{"formula": "Co3Ga2Al", "sg": "P4/mmm", "xc": "DFT-r2SCAN", "Curie–Weiss temperature [K]": -137}
{"formula": "GST124", "sg": "R3m, rhombohedral", "xc": "GW (G0W0 from HSE06)", "calculated band gap [eV]": 0.45}